DFT results

hexagonal palladium nickel germanide (PdNiGe) [P6̄2m], (101̄0) slab, film thickness 10.8 Å by r2SCAN+rVV10 → calculated energy gap 0.00 eV
rhombohedral nickel copper sulfide (Ni₃Cu₃S₈) [R3̄m], neutral Ni vacancy, 28-atom cell, chemical potentials of the pure elements by DFT (r2SCAN) → defect formation enthalpy ΔHf 3.26 eV
alpha-AgGaO₂ by M11-L → calculated energy gap 1.05 eV [observed: band gap 2.38 eV (α, delafossite)]
tetragonal intermetallic V₄Mo₄Cr [I4/mmm] by DFT (PBEsol) → mean density of states in a window of roughly ±0.2 eV centred on EF 0.700 states/eV per atom, VRH shear modulus G 93.26 GPa, isotropic Young's modulus in the Voigt–Reuss–Hill (VRH) scheme 248.1 GPa, C11 426.9 GPa, C12 151.8 GPa, C13 151.9 GPa
rocksaline MgMoN₂, Hf-for-Mo substitution, Hf doping level: 25% by DFT (r2SCAN) → unit-cell parameter a 2.962 angstrom, unit-cell edge length c 10.52 angstrom, average of the 6 shortest interatomic distances from the doping site 2.163 angstrom, per-atom volume change ΔV/V0 3.582 %
tetragonal intermetallic MoPtNi₂(1 0 0) surface [I4/mmm], film thickness 5.6 Å by DFT (PBEsol) → mean density of states in a window of roughly ±0.2 eV centred on EF 1.166 states/eV per atom
Pd4Ni5 [I4/mmm] by PBEsol+DMFT → largest paramagnetic-state d-shell local moment at long times 0.561 μB, max. instantaneous d moment 1.056 μB, effective mass enhancement 2.695
monoclinic intermetallic ZrTi₂Nb₆(0 1 0) surface [C2/m], film thickness 4.6 Å by DFT (r2SCAN) (remark: doubtful) → mean density of states in a window of roughly ±0.2 eV centred on EF 1.302 states/eV per atom
trigonal intermetallic MgCu₈In₃ [P3m1] by hybrid DFT (HSE06) → mean density of states in a window of roughly ±0.4 eV centred on EF 0.196 states/eV per atom
cubic ordered W₀.₂₅Mo₀.₇₅(1 1 0) surface [Fm3̄m], film thickness 8.9 Å by DFT (r2SCAN) → γ_surf 3.19 J m-2
rhombohedral intermetallic Co₃GaAl₃ [R3̄m] by OFR2 → mean density of states in a window of roughly ±0.4 eV centred on EF 0.465 states/eV per atom, spin polarization P close to the Fermi level 18.46 %, largest on-site spin moment 0.319 μB
trigonal sodium iridium sulfide (NaIrS₂) [P3̄m1], (112̄0) slab, film thickness 7.3 Å by hybrid DFT (HSE06) → electron affinity (EA) 3.79 eV
A15 V₃Co, Zn-for-vanadium substitution, 1/24 substitution by hybrid DFT (HSE06) → substitution energy E_sub 0.99 eV
monoclinic calcium manganese fluoride (CaMnF₅) [C2/c], Zn-for-Mn substitution, 1/4 substitution by hybrid DFT (HSE06) (remark: not the ground state; doubtful) → calculated largest gap near EF 1.871 eV
orthorhombic intermetallic ZrIrGa₂(1 1 0) surface [Cmcm], film thickness 7.7 Å by N12 (remark: doubtful: it includes the strain energy of another functional's geometry) → γ_surf 2.28 J m-2
monoclinic K₂HTiF₇ [P2₁/m], O-for-F substitution (site 2 of 5), 1/28 substitution by hybrid DFT (HSE06) → calculated largest gap near EF 3.756 eV, calculated E_gap (HOMO-LUMO) 3.756 eV, total spin moment ms of the cell 1 μB